Computed values

Q: What does r²SCAN give for an added helium atom in amorphous TaN (in one cell, at the highest saddle of the easiest endless path, with nearby atoms Ta 1.81, Ta 2.00, N 2.08 Å away) (remark: a learned potential made the glass; no mode is imaginary here, as the unstable one also moves the host)?
A: The helium vibrational wavenumber in the fixed host (lowest of three modes) is 477 1/cm, the ν2 of He (fixed host, ν1 ≤ ν2 ≤ ν3) is 664 1/cm and the ν_max of the three He modes (host fixed) is 1077 1/cm.